We ran r2SCAN+rVV10 on TiTaSe4 (space group P2/m) and found that its density is 6.80 g/cm³, its energy above competing phases is 2 meV/atom, its cohesive energy is 5.10 eV/atom and its states at Fermi level is 0.38 per eV per atom.

We ran r2SCAN on Cu2CdSiSeS3 (space group Cm) and found that its density is 4.63 g/cm³, its energy above competing phases is 14 meV/atom and its cohesive energy is 3.70 eV/atom.

We ran r2SCAN+rVV10 on YRhO3 (space group Pnma) and found that its density is 7.04 g/cm³, its energy above competing phases is -52 meV/atom and its cohesive energy is 6.22 eV/atom.

We ran r2SCAN on BaSr7Cr8O32 (space group P1) and found that its density is 3.99 g/cm³, its energy above competing phases is 3 meV/atom and its cohesive energy is 5.33 eV/atom.

We ran r2SCAN on Sc2Sn3O9 (space group P63/mcm) and found that its density is 4.98 g/cm³, its energy above competing phases is 335 meV/atom and its cohesive energy is 5.34 eV/atom.

We ran r2SCAN on YScSi2O7 (space group C2) and found that its density is 3.75 g/cm³, its energy above competing phases is -1 meV/atom and its cohesive energy is 6.87 eV/atom.

When LiCu2PSe4 (space group I-42m) is calculated with r2SCAN+rVV10, the density is 4.78 g/cm³, the energy above competing phases is 15 meV/atom and the cohesive energy is 3.46 eV/atom.

When Ca4TbO(BO3)3 (space group Cm) is calculated with r2SCAN, the density is 3.81 g/cm³ and the energy above competing phases is 1 meV/atom.

When Ba3NiO4 (space group R-3c) is calculated with r2SCAN, the density is 6.02 g/cm³, the energy above competing phases is 40 meV/atom and the cohesive energy is 5.14 eV/atom.

We ran r2SCAN+rVV10 on Nb2PdSe6 (space group C2/m) and found that its density is 6.36 g/cm³, its energy above competing phases is -4 meV/atom, its cohesive energy is 4.61 eV/atom and its states at Fermi level is 0.17 per eV per atom.

We ran r2SCAN on BiScO4 (space group I41md) and found that its density is 6.79 g/cm³, its energy above competing phases is 40 meV/atom and its cohesive energy is 5.06 eV/atom.

When Na4IrO4 (space group I4/m) is calculated with r2SCAN, the density is 4.87 g/cm³, the energy above competing phases is -36 meV/atom and the cohesive energy is 3.97 eV/atom.

We ran r2SCAN on Ba3Ni (space group Cmmm) and found that its density is 3.96 g/cm³, its cohesive energy is 2.61 eV/atom and its states at Fermi level is 0.81 per eV per atom.

When Cd2GeSiAs4 (space group I-4) is calculated with r2SCAN, the density is 5.28 g/cm³, the energy above competing phases is 0 meV/atom and the cohesive energy is 2.95 eV/atom.

We ran r2SCAN on BaSiF6 (space group R-3m) and found that its density is 4.44 g/cm³, its energy above competing phases is -159 meV/atom and its cohesive energy is 5.34 eV/atom. In experiments on it, the density is 4.279 g/cm³ (listed as specific gravity).

When BePbP2 (space group I-42d) is calculated with r2SCAN+rVV10, the density is 5.58 g/cm³, the energy above competing phases is 210 meV/atom and the cohesive energy is 3.61 eV/atom.

When Ca6MoO8 (space group Fm-3m) is calculated with r2SCAN, the density is 3.64 g/cm³, the energy above competing phases is 35 meV/atom and the cohesive energy is 5.72 eV/atom.

We ran r2SCAN on Zn2Sc2O5 (space group R3m) and found that its density is 4.55 g/cm³, its energy above competing phases is 106 meV/atom and its cohesive energy is 5.57 eV/atom.

We ran r2SCAN on Sr3NbO6 (space group P21/c) and found that its density is 4.92 g/cm³, its energy above competing phases is 93 meV/atom, its cohesive energy is 5.80 eV/atom and its states at Fermi level is 0.31 per eV per atom.

We ran HSE06 on Y15Ag16InSe32 (space group P1) and found that its density is 5.91 g/cm³ and its energy above competing phases is 18 meV/atom.

We ran r2SCAN+rVV10 on ordered BeTe0.5Se0.5 (space group I-42d) and found that its density is 4.75 g/cm³, its energy above competing phases is 27 meV/atom and its cohesive energy is 3.92 eV/atom.

We ran r2SCAN+U on Ni7Al16SnO32 (space group Cm) and found that its density is 4.53 g/cm³ and its energy above competing phases is 111 meV/atom.

When LaCoIn4 (space group Cmcm) is calculated with r2SCAN, the density is 7.88 g/cm³, the energy above competing phases is 39 meV/atom, the cohesive energy is 3.41 eV/atom and the states at Fermi level is 0.40 per eV per atom.

We ran r2SCAN on YPt4In4 (space group P63/mmc) and found that its density is 12.17 g/cm³, its energy above competing phases is -6 meV/atom, its cohesive energy is 4.86 eV/atom and its states at Fermi level is 0.37 per eV per atom.